MoVSe4 (P-6m2) | rev-vdW-DF2 | total magnetic moment per atom 0.14 μ_B/atom
Cr3S4, sheet | PBEsol | total magnetic moment per atom 1.33 μ_B/atom
cubic perovskite lanthanum cobaltite | r2SCAN (remark: doubtful) | total magnetic moment per atom 0.29 μ_B/atom; vs experiment: LaCoO3 (perovskite, pseudocubic): saturation moment per atom = 0.7 μB (10 K, per Co, at 25 kOe in plane; epitaxial film, tensile-strained on SrTiO3/Si(100), SQUID magnetometry)
MnSe (F-43m), spins ferromagnetic | LDA | total magnetic moment per atom 2.16 μ_B/atom